Task: estimate the HSE06@PBE result for ordered Ga<sub>0.5</sub>In<sub>1.5</sub>O<sub>3</sub> [#8].
Answer: theoretical bandgap 2.30 eV

Q: What does DFT (PBE) give for Ni<sub>2</sub>CoGe<sub>6</sub> [#139] (+1% biaxial strain in the (001) plane)?
A: The theoretical bandgap is 0.00 eV.

Task: estimate the WC result for monoclinic HfO7TiY2 [C2/m] (C2/m site ordering, fraction of unlike pairs = 0%).
Answer: theoretical bandgap 3.84 eV

Q: What does mBJ give for IrLiCs<sub>2</sub>C<sub>6</sub>N<sub>6</sub> [#225] (+2.4% biaxial strain in the (001) plane)?
A: The theoretical bandgap is 6.14 eV.